rev-vdW-DF2//r2SCAN+rVV10 predicts that the reaction MeSH → SMe* + H* (by S-H scission, opening one of the surface's Si-O bonds; MeSH = methanethiol) on OH-terminated amorphous SiO₂ (4.1 OH nm⁻²) (A = 1.45 nm² per cell) (remark: r2SCAN+rVV10 missed its lab check on barriers; a lower path may exist; one patch of a glass that a learned potential made; the slab has a lower form) has an activation barrier from the adsorbed state of 1.68 eV and an energy of the transition state with respect to the separated reactants of 1.01 eV.
r2SCAN+rVV10 gives the etch step (*Ge)SiH3 + H(g) → *Ge• + SiH4(g) (H• breaking the last Si-Ge back bond, from the Si side; once the site has reacted with 2 H2) on H-terminated Si₀.₅Ge₀.₅(100)-(2×1) surface with one H per dimer atom (one Si at the site coordinated before the step to H at 1.48, 1.48 and 1.49 Å and Ge at 2.39 Å, 1.22 nm² simulation cell) (remark: this method missed its lab check on barriers; no saddle was found; one random arrangement of the alloy; semilocal DFT tends to lower or remove radicals' barriers) an E_TS − E_IS of 0.00 eV.
HSE06-D3(BJ)//r2SCAN+rVV10 with a CCSD(T) cluster correction gives the etch step (*N)2(*NH)Si(OH) + HF(g) → (*N)2(*NH)SiF + H2O(g) (HF replacing OH, with a neighbouring group of the surface as the proton's relay) on β-Si3N4(0001) with 6.0 OH and 6.0 NH per nm² (1.50 nm² cell) (remark: r2SCAN+rVV10 missed its lab check on barriers; a higher saddle may lie on the way; the saddle covers only a later part of the step; the surface is metastable, as it has a lower form) an activation energy from the adsorbed state of 1.99 eV and an energy of the transition state with respect to the infinitely separated reactants of 1.47 eV.
rev-vdW-DF2//r2SCAN+rVV10 predicts that the reaction O-H* + InMe3 → O-InMe2* + CH4 (first ligand exchange) on OH/H-terminated Si(100)-(2×1) (one of each per dimer, all OH on the same side of the dimer row) (in-plane supercell area of 1.18 nm²) (remark: r2SCAN+rVV10 missed its lab check on barriers) has an activation energy from the adsorbed state of 0.58 eV, a barrier height measured from the separated reactants of -0.22 eV, a ΔE‡_rev (adsorbed products → TS) of 1.64 eV and an overall E_a (max. rise from any state to a later state, incl. desorption) of 0.58 eV.
rev-vdW-DF2//r2SCAN+rVV10 predicts that the ligand transfer F* + SOCl2 → Cl* + SOFCl, which hands Cl to a top Hf atom (originally bonded to 5 F and 3 O) on surface-fluorinated monoclinic HfO₂(1̄11) (F coverage: 18.3 atoms/nm²) (surface area of 1.31 nm² per cell) (remark: r2SCAN+rVV10 missed its lab check on barriers; a higher saddle may lie on the way; other bonds change too; the barrier may be largely the molecule's release from another site; the starting site has a lower form; the surface is metastable, as it has a lower form) has an activation energy from the adsorbed state of 0.72 eV, an E_TS − E_separated reactants of 0.24 eV, a barrier for the reverse step, starting from the adsorbed products of 0.01 eV and an overall activation barrier including product desorption (maximum energy increase from any state to a subsequent one) of 0.93 eV.
rev-vdW-DF2//r2SCAN+rVV10 gives the reaction H(g) + Cl* → HCl(g) (abstraction by a radical) at a surface Ge atom on Cl-covered Ge(001)-2×1 (A = 2.56 nm² per surface cell) (remark: r2SCAN+rVV10 missed its lab check on barriers) an activation energy from the adsorbed state of 0.02 eV, an E_TS − E(separated reactants) of -0.05 eV, a ΔE‡_rev (adsorbed products) of 1.33 eV and an effective energy barrier including the desorption step (largest climb from any state to any later state) of 0.26 eV.
optB88-vdW//r2SCAN+rVV10 gives the reaction HfCp(OMe)3 → Hf(C5H5)(OMe)2* + OMe* (with one of the surface's OH pulled off it and onto the Hf, so that the unit has no bond to the surface; HfCp(OMe)3 = (cyclopentadienyl)trimethoxohafnium) on Cu₂O(100) surface bearing 5.6 bridging OH groups per nm², representing the native oxide of copper (A = 1.43 nm² per cell) (remark: r2SCAN+rVV10 missed its lab check on barriers) an activation barrier from the adsorbed state of 0.52 eV and an energy of the transition state with respect to the separated reactants of -0.71 eV.
RPBE//r2SCAN+rVV10 predicts that the reaction HfCl4 → HfCl3* + Cl* on bare copper(100) (A = 1.01 nm² per cell) (remark: r2SCAN+rVV10 missed its lab check on barriers) has an activation barrier from the adsorbed state of 0.17 eV and an energy of the transition state with respect to the separated reactants of 0.70 eV.